r2SCAN on HSE06 geometries run on rock salt magnesium monoxide, osmium replacing magnesium (Os_Mg), charge +1, spin 1/2, about D4h symmetry, nucleus: Mg with 6 O at 2.07 to 2.13 Å, 3.02 Å from the atom with the most spin, mean of 4 alike finished: quadrupole coupling eQVzz/h of ²⁵Mg = -1.78 MHz, net spin on the atom (in its Voronoi cell) = 0.003 electrons
HSE06 hybrid DFT run on beta-gallium sesquioxide (#12), magnesium–carbon complex (Mg_Ga–C_O), charge +2, spin 1/2, on the O site with 3 Ga at a mean 1.91 Å and the Ga site with 6 O at a mean 2.00 Å, about C1 symmetry, nucleus: Mg with 5 O at 1.95 to 2.11 Å, part of the defect, 3.64 Å from the atom with the most spin finished: quadrupole coupling eQVzz/h of ²⁵Mg = 13.3 MHz, field-gradient asymmetry η = 0.53, net spin on the atom (in its Voronoi cell) = 0.007 electrons
PBEsol on HSE06 geometries run on α-quartz silicon(IV) oxide, sodium–magnesium complex (Na_i–Mg_Si), charge 0, spin 1/2, about C1 symmetry, nucleus: Mg with 4 O at 1.82 to 1.97 Å, part of the defect, 1.97 Å from the atom with the most spin (remark: the sign means little, as η is near 1) finished: quadrupole coupling eQVzz/h of ²⁵Mg = -18.2 MHz
r2SCAN on HSE06 geometries run on diamond (carbon), hydrogen–magnesium complex (H_i–Mg_C), charge 0, spin 1/2, about Cs symmetry, nucleus: Mg with 1 H at 1.56 Å and 10 C at 1.80 to 2.49 Å, part of the defect, 1.8 Å from the atom with the most spin (remark: the sign means little, as η is near 1) finished: quadrupole coupling eQVzz/h of ²⁵Mg = -28.5 MHz
HSE06 hybrid DFT run on theta-aluminum(III) oxide, magnesium–gallium complex (Mg_Al–Ga_Al), charge +1, spin 1, on the Al site with 4 O at a mean 1.77 Å and the Al site with 6 O at a mean 1.93 Å, about C1 symmetry, nucleus: Mg with 6 O at 1.94 to 2.12 Å, part of the defect, 2.12 Å from the atom with the most spin finished: quadrupole coupling eQVzz/h of ²⁵Mg = -9.87 MHz, field-gradient asymmetry η = 0.74, net spin on the atom (in its Voronoi cell) = -0.007 electrons, net s spin on the atom (in its PAW sphere) = -0.002 electrons, net p spin on the atom (in its PAW sphere) = -0.002 electrons, net d spin on the atom (in its PAW sphere) = -0.001 electrons
r2SCAN on HSE06 geometries run on zincite (zinc monoxide), magnesium–copper complex (Mg_Zn–Cu_Zn), charge +1, spin 1, about C1 symmetry, nucleus: Mg with 4 O at 1.95 to 1.97 Å, part of the defect, 3.29 Å from the atom with the most spin finished: quadrupole coupling eQVzz/h of ²⁵Mg = 2.66 MHz, net spin on the atom (in its Voronoi cell) = -0.001 electrons
r2SCAN on HSE06 geometries run on monoclinic HfO2 (P21/c), Mg on Hf's site next to Ta on Hf's site, charge -2, spin 1/2, about C1 symmetry, nucleus: Mg with 6 O at 2.04 to 2.26 Å, part of the defect, 3.15 Å from the atom with the most spin finished: quadrupole coupling eQVzz/h of ²⁵Mg = 3.28 MHz, net spin on the atom (in its Voronoi cell) = 0.001 electrons
PBEsol on HSE06 geometries run on cubic diindium trioxide, zinc–magnesium complex (Zn_In–Mg_In), charge -1, spin 1/2, on the In site with 6 O at a mean 2.18 Å and the In site with 6 O at a mean 2.19 Å, about C1 symmetry, nucleus: Mg with 6 O at 2.10 to 2.18 Å, part of the defect, 2.18 Å from the atom with the most spin (remark: this charge is never the stable one) finished: quadrupole coupling eQVzz/h of ²⁵Mg = 5.27 MHz, net spin on the atom (in its Voronoi cell) = -0.004 electrons